compound, symmetry, case, method, result
C4H8N3O4As, P1, -, PET-MAD-S 1.6+D3(BJ) (machine-learned potential), atomic volume 10 Å^3/atom
Au2ScZn, "Fm-3m, No. 225", -, r2SCAN meta-GGA, atomic volume 17 Å^3/atom
La2O12Pb2W2Zn, "R-3, No. 148", -, HSE12s, calculated energy band gap 4.0 eV
RbCeTe2, R-3m, -, PET-OMat-S (machine-learned potential), enthalpy of formation -1.4 eV/atom
CeGd2In3, "P4/mmm, No. 123", -, DFT (PBEsol), C12 43.46 GPa; C13 52.08 GPa; C33 97.27 GPa; C44 57.14 GPa; ν_VRH 0.272; v_L (polycrystal) 3.371 km s⁻¹
Fe7Ir, "I4/mmm, No. 139", -, SevenNet-0 (machine-learned potential), Hill shear modulus 44.17 GPa; Hill Young's modulus E_H 124.1 GPa; C11 316.8 GPa; C12 149.3 GPa; C13 204.6 GPa; C33 222.4 GPa
Mn2FePtNi8, Cm, +1.6% biaxial strain in the (100) plane, DFT (PBEsol), "density of states within about 0.4 eV of the Fermi energy 0.917 states/eV per atom; spin polarisation near the Fermi level -8.05 %; maximum site-projected spin moment 3.287 μ_B; ΔE vs. the undeformed cell 6.958 meV/atom; average in-plane normal stress (+ tensile, − compressive) 6.075 GPa"
AlHfNiPd, "F-43m, No. 216", -, SevenNet-0 (machine-learned potential), atomic volume 15 Å^3/atom
Cu2ZnBr2I2, P1, -, DFT (PBEsol), calculated energy band gap 1.4 eV
Au5Li4, I4/mmm, -, PET-MAD-S 1.6 (machine-learned potential), enthalpy of formation -0.4 eV/atom
BiH6Rb, "Pmmm, No. 47", at 2.5 GPa, r2SCAN+D3(BJ), density of states within about 0.2 eV of the Fermi energy 0.181 states/eV per atom
MnB4 (manganese tetraboride), "Pnnm, No. 58", -, AM05, density of states within about 0.2 eV of the Fermi energy 0.215 states/eV per atom; spin polarisation near the Fermi level -9.06 %; maximum site-projected spin moment 0.517 μ_B